| Compound | Symmetry | Case | Functional | Work function [eV] | experiment |
|---|---|---|---|---|---|
| LaNi3 (10-11) | R-3m | outermost layer La, subsurface Ni | r²SCAN | 2.65 | - |
| ThCr2Ge2 | I4/mmm | (103) surface, ending in Cr over Ge | r²SCAN | 3.93 | - |
| Cu3MnS4 (1 1 2) | I-42m | outermost layer 3.5 S (out of 4 S), subsurface Cu3Mn | r²SCAN | 6.10 | - |
| AgRu2(P2O7)2 (0 1 0) | P-1 | outermost layer half a plane of AgRu, subsurface O | r²SCAN | 5.28 | - |
| YHfRh2 (1 1 0) | P4/mmm | outermost layer YHfRh2, subsurface YHfRh2 | r²SCAN | 3.68 | - |
| W3Mo | P4/mmm | (110) surface, ending in half a plane of WMo over 2 W | r²SCAN | 3.00 | - |
| Th2Pd2In | P4/mbm | (110) surface, ending in Th over 2 In | r²SCAN | 3.41 | - |
| La4PtAu3 (0 0 1) | Pmm2 | outermost layer La, subsurface Pt | r²SCAN | 2.58 | - |
| Cu3SiO4 (1 1 2) | I-42m | outermost layer half a plane of O, subsurface Cu3Si | r²SCAN | 6.29 | - |
| InTe5 (1 0 -1) | Cm | outermost layer half a plane of Te, subsurface Te and 2 Te | r²SCAN+rVV10 | 4.87 | - |
| La3Ni2Ge4 | C2/m | (010) surface, ending in La3Ni2Ge4 over La3Ni2Ge4 | r²SCAN | 3.46 | - |
| Ag2BiS3 (-1 2 1) | P-1 | outermost layer 2 S (out of 3 S), subsurface Ag4Bi2 | r²SCAN | 5.35 | - |
| LaRh2B2C (1 1 2) | I4/mmm | outermost layer B, subsurface LaRh2C | r²SCAN | 3.89 | - |
| Ti3SiC (0 0 1) | Cmcm | outermost layer Ti, subsurface C | r²SCAN | 3.68 | - |
| BiInTe2 (10-11) | R3m | outermost layer half a plane of Bi, subsurface In | r²SCAN+rVV10 | 3.60 | - |
| In3(PO4)2 (1 0 0) | I-43d | outermost layer half a plane of O, subsurface P, 2 O, 3 In, 2 O, P, 4 O and P | r²SCAN | 5.65 | - |
| ScIr3Si7 | R-3c | (0001) surface, ending in 3 Si over Ir3Si | r²SCAN | 5.11 | - |
| ZrPd5 (0 0 1) | Cmmm | outermost layer 3 Pd, subsurface ZrPd2 | r²SCAN | 4.72 | - |
| AlB2-type MnB2 (0001) | - | outermost layer half a plane of Mn, subsurface 2 B | r²SCAN | 3.56 | MnB2 (P6/mmm): work function 4.13 eV (298 K) |
| BaPt2InSn | P21/m | (001) surface, ending in half a plane of Ba over Pt | r²SCAN | 2.07 | - |
| orthorhombic CuS (0 1 0) | Cmcm | outermost layer Cu, subsurface S, 2 Cu and 4 S | r²SCAN | 5.09 | - |
| C36 Laves phase HfZn2 (10-10) | - | outermost layer 2 Zn, subsurface Hf4Zn2 | r²SCAN | 4.03 | - |
| CaIn | I4/mmm | (110) surface, ending in Ca2In2 over In | r²SCAN | 3.26 | - |
| Hf3InB (1 0 0) | Pm-3m | outermost layer HfIn, subsurface Hf2B | r²SCAN | 3.43 | - |